crystal; symmetry; functional; remark; result; experiment
Fe (iron); Fm-3m; PW91; doubtful; "near-Fermi-level density of states (DOS, window half-width ≈ 0.4 eV) 1.708 states/eV per atom; polycrystalline shear modulus in the Voigt-Reuss-Hill approximation 136.0 GPa; aggregate Young's modulus Y (VRH) 355.4 GPa; C11 416.1 GPa; C12 250.5 GPa; C44 189.7 GPa"; "Fe (bcc, Im-3m): Young's modulus = 211 GPa; Fe (α bcc, Im-3m): shear modulus = 82 GPa"
SrAg2; Imma; PBEsol+D3(BJ); -; near-Fermi-level density of states (DOS, window half-width ≈ 0.4 eV) 0.382 states/eV per atom; -